According to r²SCAN, Li3Se8Tm3Zr in R-3m, rhombohedral has an energy separation between the two highest valence bands of 0.00 eV. At the r²SCAN+rVV10 level, C10H16N4Se3 in P21 shows an energy separation between the two highest valence bands of 0.00 eV.